Q: What does HSEsol give for trigonal SrPb₂N₂ in P3̄m1, #164 (on the lattice of SrCa2N2)?
A: The calculated band-gap energy is 0.4 eV.